{"formula": "adsorbed CH2 on Ru(0001) with preadsorbed CH3 at 6.9 per nm²", "case": "1.02 nm² of surface per periodic cell", "xc": "RPBE//rev-vdW-DF2", "remark": "the same calculation in rev-vdW-DF2 missed its lab check on clean surfaces", "formation energy (against CH4(g) and H2(g)) [eV]": 1.71, "change in adsorption energy from the clean surface (positive if weaker) [eV]": 0.77}